According to RPBE ΔSCF on r²SCAN+rVV10 geometries, an F atom (in C2F3O2; bonded to C; one of 3 alike) of reacted CF3COOH (split into C2F3O2 (on Ir) and H (on O)) on Ir(111) surface with a 1/4 ML (2×2) oxygen overlayer in fcc hollow sites (adsorbate coverage of 0.98 per nm²) (remark: not checked against measurements; other products may be lower) has a F 1s binding energy shift relative to F bonded to C in gas-phase CF₃COOH (work function of the adsorbate-free surface added) of -1.35 eV.